According to PBEsol+DMFT, monoclinic MnCo$_2$Pt$_5$Ni$_2$ (P2/m) has a long-time d-shell moment in the paramagnet (maximum over sites) of 3.717 Bohr magnetons and a max. instantaneous d moment of 3.857 Bohr magnetons.
At the PBEsol+DMFT level, Ti8Co7Ir (I4/mmm) shows a long-time d-shell moment in the paramagnet (maximum over sites) of 0.703 Bohr magnetons, a max. instantaneous d moment of 1.619 Bohr magnetons and a mass enhancement m*/m of 1.759.
According to PBEsol+DMFT, tetragonal Ni$_8$CuAg (P4/m) has a long-time d-shell moment in the paramagnet (maximum over sites) of 0.347 Bohr magnetons, a max. instantaneous d moment of 1.027 Bohr magnetons and a mass enhancement m*/m of 2.454.
At the PBEsol+DMFT level, trigonal Ni$_2$AgAl$_3$ (P3m1) shows a long-time d-shell moment in the paramagnet (maximum over sites) of 0.090 Bohr magnetons, a max. instantaneous d moment of 0.966 Bohr magnetons and a mass enhancement m*/m of 1.226.